We ran r²SCAN+rVV10 on the reaction Si-H + H2S → Si-SH + H2 of one molecule with one Si-H bond in a-Si:H with 10 at.% H (H$_{12}$Si$_{108}$ model) (at one 1.49 Å bond picked for a low transition state, with the attacked Si bonded to 1 H and 3 Si, and the leaving H to 1 Si) (remark: a learned potential made the glass; other bonds change too; some cells of the glass have a lower form) and found that its transition-state ΔZPE with respect to the free molecule and the bare glass is -0.04 eV. We ran r²SCAN+rVV10 on the reaction Si-O + H2S → Si-SH + H-O of one molecule with one Si-O bond in amorphous SiOCN with 11% H (modelled as Si40O40N18C10H14) (at one 1.61 Å bond picked as typical, with the attacked Si bonded to 2 O, 1 N and 1 C, and the leaving O to 2 Si at an angle of 152° to the bond) (remark: the glass is a bond-switching model; the attacked bond doesn't fully break) and found that its transition-state ΔZPE with respect to the free molecule and the bare glass is 0.11 eV and its ZPE-corrected minus uncorrected reaction energy (both measured from the free gas and the empty glass) is 0.15 eV. We ran r²SCAN+rVV10 on the ligand transfer F* + SiHCl(CH3)2 → Cl* + SiHF(CH3)2, which hands Cl to a top Y atom (originally bonded to 3 O and 3 F) on fluorinated bixbyite Y$_2$O$_3$(111), F areal density 3.1 × 10¹⁴ cm⁻² (1.94 nm² cell) and found that its zero-point energy correction to the transition-state energy, relative to the separated reactants is 0.03 eV and its reaction ZPE change, ΔZPE_rxn (separated products minus separated reactants) is 0.01 eV. We ran r²SCAN+rVV10 on the reaction Si-O + H2 → Si-H + H-O of one molecule with one Si-O bond in amorphous SiO_x network with stoichiometry x = 1.75 (represented by Si$_{40}$O$_{70}$) (at one 1.61 Å bond picked as typical, with the attacked Si bonded to 4 O, and the leaving O to 2 Si at an angle of 123° to the bond) (remark: the glass is a bond-switching model; the highest of 2 saddles) and found that its transition-state ΔZPE with respect to the free molecule and the bare glass is 0.13 eV. When the reaction Si-O + HBr → Si-Br + H-O of one molecule with one Si-O bond in B- and P-doped silica glass with B:P:Si = 3:2:14 (simulated as Si$_{28}$B$_6$P$_4$O$_{75}$) (at one 1.62 Å bond picked for a low transition state, with the attacked Si bonded to 4 O, and the leaving O to 2 Si at an angle of 137° to the bond) is calculated with r²SCAN+rVV10 (remark: the glass is a bond-switching model; rough, as the saddle's unstable mode wasn't resolved), the transition-state ΔZPE with respect to the free molecule and the bare glass is 0.14 eV. When the reaction La-O + NH3 → La-NH2 + H-O of one molecule with one La-O bond in amorphous La2Hf2O7 (at one 2.55 Å bond picked as typical, with the attacked La bonded to 8 O, and the leaving O to 1 Hf and 3 La at angles of 101°, 111° and 115° to the bond) is calculated with r²SCAN+rVV10 (remark: a learned potential made the glass; other bonds change too; the attacked bond doesn't fully break; includes a lasting rearrangement of the glass; a higher saddle may lie on the way), the transition-state ΔZPE with respect to the free molecule and the bare glass is 0.00 eV. We ran r²SCAN+rVV10 on the reaction Si-O + NH3 → Si-NH2 + H-O of one molecule with one Si-O bond in amorphous SiO_x network with stoichiometry x = 1.5 (represented by Si$_{44}$O$_{66}$) (at one 1.61 Å bond picked as typical, with the attacked Si bonded to 4 O, and the leaving O to 2 Si at an angle of 165° to the bond) (remark: the glass is a bond-switching model) and found that its transition-state ΔZPE with respect to the free molecule and the bare glass is 0.08 eV. We ran r²SCAN+rVV10 on the reaction Si-N + HBr → Si-Br + H-N of one molecule with one Si-N bond in silicon-rich amorphous SiN:H network in which H makes up 13% of the atoms (Si$_{52}$N$_{56}$H$_{16}$ cell) (at one 1.78 Å bond picked for a low transition state, with the attacked Si bonded to 3 N and 1 Si, and the leaving N to 3 Si at angles of 103° and 113° to the bond) (remark: the glass is a bond-switching model; the attacked bond doesn't fully break) and found that its transition-state ΔZPE with respect to the free molecule and the bare glass is -0.01 eV and its ZPE-corrected minus uncorrected reaction energy (both measured from the free gas and the empty glass) is 0.15 eV. When the reaction O-H* + Si2Cl6 → O-Si(SiCl3)Cl2* + HCl (first ligand exchange; SiCl3 = trichlorosilyl) on GaN(0001) with OH on 75% and H$_2$O on 25% of the top-layer Ga atoms (1.05 nm² cell) is calculated with r²SCAN+rVV10 (remark: the polar slab has an unscreened field), the zero-point energy correction to the transition-state energy relative to the separated reactants is 0.01 eV and the difference in zero-point energy between the separated products and the separated reactants (products minus reactants) is -0.13 eV. We ran r²SCAN+rVV10 on the reaction Si-O + HCl → Si-Cl + H-O of one molecule with one Si-O bond in BSG (Si$_{30}$B$_8$O$_{72}$, B:Si = 4:15) (at one 1.62 Å bond picked for a low transition state, with the attacked Si bonded to 4 O, and the leaving O to 2 Si at an angle of 127° to the bond) (remark: the glass is a bond-switching model; rough, as the saddle's unstable mode wasn't resolved) and found that its transition-state ΔZPE with respect to the free molecule and the bare glass is 0.08 eV. When the reaction Sn-O + H2O → Sn-OH + H-O of one molecule with one Sn-O bond in amorphous SnO2 (at one 1.93 Å bond picked for a low transition state, with the attacked Sn bonded to 5 O, and the leaving O to 2 Sn at an angle of 128° to the bond) is calculated with r²SCAN+rVV10 (remark: a learned potential made the glass; the attacked bond doesn't fully break), the transition-state ΔZPE with respect to the free molecule and the bare glass is 0.03 eV. We ran r²SCAN+rVV10 on the reaction Si-O + CH3OH → Si-OCH3 + H-O of one molecule with one Si-O bond in amorphous HfSiO4 (at one 1.59 Å bond picked for a low product, with the attacked Si bonded to 4 O, and the leaving O to 1 Si and 1 Hf at an angle of 103° to the bond) (remark: a learned potential made the glass; leaves out any barrier to the bond's final parting) and found that its transition-state ΔZPE with respect to the free molecule and the bare glass is 0.01 eV. When the reaction Si-N + H2 → Si-H + H-N of one molecule with one Si-N bond in Hf$_2$Si$_2$O$_5$N$_2$ glass (at one 1.68 Å bond picked as typical, with the attacked Si bonded to 2 O and 2 N, and the leaving N to 2 Si and 1 Hf at angles of 126° and 134° to the bond) is calculated with r²SCAN+rVV10 (remark: a learned potential made the glass; the attacked bond doesn't fully break; a higher saddle may lie on the way), the transition-state ΔZPE with respect to the free molecule and the bare glass is 0.15 eV. We ran r²SCAN+rVV10 on the etch step (*N)SiF3 + HCl(g) + NH3(g) → *NH + NH3(g) + SiClF3(g) (HCl breaking the last Si-N back bond, with NH3 as the proton's relay; once the site has reacted with 2 HF) on NH$_2$/NH-terminated β-Si$_3$N$_4$(0001) (6.0 NH$_2$/nm², 6.0 NH/nm²) (1.50 nm² cell) and found that its ZPE correction to the transition-state energy relative to the separated reactants is 0.22 eV and its zero-point correction ΔE$_{ZPE}$ to the energy of reaction from isolated reactants to isolated products is 0.12 eV. We ran r²SCAN+rVV10 on the etch step (*Si)2(*SiH)Si(NH2) + HCl(g) → (*Si)2SiCl(NH2) + *SiH2 (HCl breaking the Si-Si dimer bond) on (2×1) Si(100) with one hydrogen atom chemisorbed on each atom of the surface dimers (1.18 nm² cell) and found that its ZPE correction to the transition-state energy relative to the separated reactants is -0.01 eV and its zero-point vibrational energy (ZPVE) contribution to the reaction energy from isolated reactants to product is 0.09 eV. We ran r²SCAN+rVV10 on the reaction W-O + H2S → W-SH + H-O of one molecule with one W-O bond in WO$_3$ glass (at one 1.93 Å bond picked as typical, with the attacked W bonded to 6 O, and the leaving O to 2 W at an angle of 109° to the bond) (remark: a learned potential made the glass; its cells are open ones, with large voids; the attacked bond doesn't fully break; a higher saddle may lie on the way) and found that its transition-state ΔZPE with respect to the free molecule and the bare glass is 0.00 eV. We ran r²SCAN+rVV10 on the reaction Si-O + H2 → Si-H + H-O of one molecule with one Si-O bond in a-SiO$_2$ with a low mass density (at one 1.61 Å bond picked as typical, with the attacked Si bonded to 4 O, and the leaving O to 2 Si at an angle of 146° to the bond) (remark: the glass is a bond-switching model; the attacked bond doesn't fully break) and found that its transition-state ΔZPE with respect to the free molecule and the bare glass is 0.14 eV and its ZPE-corrected minus uncorrected reaction energy (both measured from the free gas and the empty glass) is 0.24 eV. When the reaction P-O + H2S → P-SH + H-O of one molecule with one P-O bond in phosphosilicate glass with one P to eight Si (modelled as Si32P4O74) (at one 1.56 Å bond picked as typical, with the attacked P bonded to 4 O, and the leaving O to 1 P and 1 Si at an angle of 153° to the bond) is calculated with r²SCAN+rVV10 (remark: the glass is a bond-switching model; other bonds change too; the highest of 2 saddles; a higher saddle may lie on the way), the transition-state ΔZPE with respect to the free molecule and the bare glass is 0.10 eV. We ran r²SCAN+rVV10 on the reaction Ge-S + H2S → Ge-SH + H-S of one molecule with one Ge-S bond in GeS$_2$ glass (at one 2.42 Å bond picked for a low product, with the attacked Ge bonded to 2 S, and the leaving S to 2 Ge at an angle of 89° to the bond) (remark: a learned potential made the glass; leaves out any barrier to the bond's final parting) and found that its transition-state ΔZPE with respect to the free molecule and the bare glass is 0.00 eV. We ran r²SCAN+rVV10 on the reaction Ge-Se + H2O → Ge-OH + H-Se of one molecule with one Ge-Se bond in amorphous GeSe2 (at one 2.36 Å bond picked as typical, with the attacked Ge bonded to 4 Se, and the leaving Se to 2 Ge at an angle of 95° to the bond) (remark: a learned potential made the glass; a higher saddle may lie on the way) and found that its transition-state ΔZPE with respect to the free molecule and the bare glass is -0.06 eV.